We ran PBEsol ΔSCF on r2SCAN+rVV10 geometries on a Cl atom (in Cl3Hf; bonded to Hf, and to Y of the surface; one of 2 alike) of reacted HfCl4 (split into Cl3Hf (on O and Y) and Cl (on Y)) on adsorbate-free Y<sub>2</sub>O<sub>3</sub>(111) in the bixbyite structure (surface coverage 0.52 nm⁻²) (remark: not checked against measurements; other products may be lower) and found that its Cl 2p3/2 core-level shift (CLS) from the line of Cl bound to Hf in gas-phase HfCl<sub>4</sub> is -3.25 eV.
When acac ligand detachment from Ru(acac)3* to give Ru(acac)2* + acac* on Ru(0001) with O preadsorbed at 5.0 × 10¹⁴ atoms/cm² (1.59 nm² cell, acac: acetylacetonate) is calculated with harmonic transition-state theory on r2SCAN+rVV10//rev-vdW-DF2 (remark: the same calculation in rev-vdW-DF2 missed its lab check on clean surfaces' barriers; the barrier may be far too high, as the path may not begin at the reactant's lowest pose; any barrier to entering the layer is left out; DFT didn't follow the whole path; may be too fast, as any rise to the separated fragments isn't counted), the log10 of the reactive sticking probability at 300 °C, assuming no blocking by the layer is 0.0.
We ran DD-r2SCAN on Cr on In's site in zinc-blende InP in F-43m (in its lowest form at each charge) and found that its (0/-) defect level above the top of the valence band is 0.94 eV, its pressure derivative of the (0/-1) level position above the valence-band maximum is 20 meV/GPa and its rate of change with pressure of E<sub>C</sub> − E<sub>T</sub> for the (0/-1) level is 68 meV/GPa. In experiments on InP (F-43m), the defect level above the valence band is 0.96 eV (for Cr, acceptor).
When H-decorated Au_Si near the interface of a HfO<sub>2</sub>/SiO<sub>2</sub> stack on Si<sub>0.75</sub>Ge<sub>0.25</sub>(001) strained to the Si lattice (3.0 Å into the Si<sub>0.75</sub>Ge<sub>0.25</sub> from interface 1, its upper (001) face against SiO<sub>2</sub>) is calculated with HISS (remark: one site in one model; not checked against measurements), the passivation reaction energy relative to H<sub>2</sub> molecules, with the Fermi level at Si<sub>0.75</sub>Ge<sub>0.25</sub> midgap (negative if exothermic) is 0.17 eV.